Calculated properties

Task: estimate the ωB97X-D3(BJ) result for the addition reaction RuOF4 + SiH2Cl2 → Ru(SiH2ClO)ClF4 in the gas phase (remark: spin-contaminated; a species has a lower, rearranged form).
Answer: reaction entropy at 298 K and 1 bar -152.4 J/(mol K) and zero-point contribution to the reaction enthalpy 2.5 kJ/mol

Task: estimate the transition-state theory with Eckart tunneling on r²SCAN-D4//ωB97X-D3(BJ) result for the gas-phase conversion of AlCl2F to AlClF2 via protonolysis by HF with release of HCl (remark: the same calculation in ωB97M-V missed its lab check on rates; in ωB97M-V at 300 °C it's limited by collisions, so only an upper bound; overstated, as the saddle lies below the reactants).
Answer: log10 of the rate constant in cm³ molecule⁻¹ s⁻¹ (100 °C, high-pressure limit) -9.3, log10 of the rate constant in cm³ molecule⁻¹ s⁻¹ (200 °C, high-pressure limit) -9.2, log10 of the rate constant in cm³ molecule⁻¹ s⁻¹ (300 °C, high-pressure limit) -9.2 and log10 of the rate constant in cm³ molecule⁻¹ s⁻¹ (400 °C, high-pressure limit) -9.2

Q: What does r²SCAN+rVV10 give for the etch step (*Ge)(*Si)(*SiH)GeH + H2O(g) → (*Ge)(*SiH)GeH(OH) + *SiH (H2O breaking the Ge-Si back bond) on Si0.5Ge0.5(100)(2×1) with two H per dimer (one on each atom) (at the Ge that starts bonded to H at 1.54, Si at 2.40, Si at 2.46 and Ge at 2.44 Å, whose 2.40 Å bond breaks, 1.22 nm² cell) (remark: not checked against measurements; one random arrangement of the alloy)?
A: The adsorption energy before reaction (negative if bound) is -0.25 eV and the reaction energy (from the separated reactants to the product) is 0.61 eV.

Task: estimate the harmonic transition-state theory on optB88-vdW//rev-vdW-DF2 result for cyclo[C(CHCH3)CHCHCHCH]* → cyclo[C(CCH3)CHCHCHCH]* + H* on Co/Si-terminated CoSi2(110) (remark: the same calculation in rev-vdW-DF2 missed its lab check on barriers; the surface itself rearranges).
Answer: log10 of the backward rate constant in s⁻¹ (300 °C, per site at unit coverages) 3.1

Task: estimate the RPBE//rev-vdW-DF2 result for Ta(CH3O)(NH2)* dissociation to Ta(CH3O)(NH)* + H* over ε-TaN(10-11) with N termination (remark: this method puts whole depositions too far uphill).
Answer: reaction energy (each species adsorbed separately) -0.96 eV

Task: estimate the ωB97M-V/C-PCM//B3LYP-D4 with no outer waters and a literature proton hydration energy result for the aqueous equilibrium [Bi(NH2OH)(H2O)7]³⁺ ⇌ [Bi(NH2OH)(OH)(H2O)6]²⁺ + H⁺ (ligand, in any protonation state: hydroxylamine) (remark: the same calculation in ωB97M-V/SMD missed its lab check).
Answer: pKa at 25 °C -6.0

Task: estimate the HSE06 ΔSCF on r²SCAN+rVV10 geometries result for a Ga atom (in C2H6Ga; bonded to 2 C, and to 2 O of the surface) of the adsorbed product of the step O-H* + GaMe3 → O-GaMe2* + CH4 on hydroxylated monoclinic ZrO2(-111), with 2.3 terminal OH, 2.3 bridging OH and 2.3 H2O per nm² (coverage 0.75 per nm²) (remark: its lab check passed, but had no case like this; its calibration, in a metal, may not carry over; the product may have lower forms).
Answer: core-level Ga 2p3/2 binding energy (from the vacuum level of the adsorbate-free surface, calibrated to one measured line) 1121.76 eV

Task: estimate the harmonic transition-state theory on RPBE//rev-vdW-DF2 result for the reaction Rh(EtCp)(CO)2* + H* → Rh(CO)2* + EtCpH* on Rh(111) (EtCpH: 1-ethylcyclopentadiene) (remark: a ligand is bound by another atom than usual; the path may rise further; only an estimate, as no saddle converged).
Answer: log10 of the backward rate constant in s⁻¹ (300 °C, per site at unit coverages) 4.5

Task: estimate the rev-vdW-DF2 result for the formation of SiH3SiH2SiH2* and HBr* from Si3H8* and Br* on Si-terminated MoSi2(10-11) (hexagonal phase).
Answer: Si-H distance in the transition state (breaking bond) 1.84 Å, H-Br distance in the transition state (forming bond) 1.83 Å, magnitude of the transition state's imaginary frequency (rigid slab) 823 cm-1, net Bader charge on the adsorbate in the transition state -0.27 e and zero-point correction to the forward barrier -0.10 eV

Q: What does PBEsol on r²SCAN geometries give for an In substitutional on Al in Au-Al compound AuAl2 in Fm-3m (rich limits set by the pure elements or spontaneous vacancies, ignoring other compounds) (remark: not checked against measurements)?
A: The solution energy (Au-rich, In from bulk In) is -0.06 eV and the solution energy (Al-rich, In from bulk In) is 0.62 eV.

Q: What does TASK on r²SCAN geometries give for tungsten-doped TiO2 in the anatase (I41/amd) structure (W on 6.25% of Ti sites, 1.8×10²¹ W atoms per cm³) (periodic array of neutral dopants, at the undoped r2SCAN lattice, no spin-orbit coupling) (remark: not checked against measurements)?
A: The number of free electrons per dopant is 2.

Task: estimate the r²SCAN on HSE06 geometries result for a Sc–Na defect pair (Sc_Ti–Na_Sr) in tetragonal SrTiO3 in I4/mcm (charge -1, spin 1/2, about C1 symmetry, nucleus: Sc with 6 O at 2.03 to 2.09 Å, part of the defect, 4.32 Å from the atom with the most spin) (remark: not checked against measurements; this charge is never the stable one; some of the distortion may be the host's own).
Answer: quadrupole coupling eQVzz/h of ⁴⁵Sc 5.45 MHz

Q: What does rev-vdW-DF2 give for H* on Si-terminated Mo3Si(110) with Mo preadsorbed at a coverage of 17.7 nm⁻² (1.35 nm² cell)?
A: The shortest bond from adsorbate H to surface Mo is 1.93 Å.

Q: What does harmonic transition-state theory on optB88-vdW//rev-vdW-DF2 give for HCHO(ads) → HCO(ads) + H(ads) on acetylacetonate-covered Ru(0001) (2.5 ligands/nm²) (1.59 nm² cell, acac: acetylacetonate) (remark: the same calculation in rev-vdW-DF2 missed its lab check on clean surfaces' barriers; any barrier to entering the layer is left out)?
A: The log10 of the reaction probability per collision from the gas (300 °C, if the layer doesn't block it) is 0.0.

Q: What does G₀W₀@r²SCAN + r²SCAN relaxation energies give for an Ag substitutional on Hf in zircon-type HfSiO4 (remark: less sure for a partly filled d or f shell; the host's gap may be too narrow; not converged with the cell's size; not checked against measurements)?
A: The transition level above valence band (-2/-3) is 4.39 eV.

Q: What does r²SCAN+rVV10 give for the band of the bend of OH bonded to Si (mixed with the Si-O stretch of O bonded to Hf and Si; one mode per cell) at the reacting site after the step O-Hf(OMe)3* → O-HfH(OMe)2* + H2C=O (earlier: Hf(OMe)4 monomer binds at O-H and loses OMe as MeOH) on low-cristobalite SiO2(101) (single-silanol coverage: 4.9 nm⁻²) (1.6 nm² cell) (remark: such values missed their lab check in r2SCAN+rVV10; the product may have lower forms)?
A: The harmonic wavenumber is 1028 cm-1.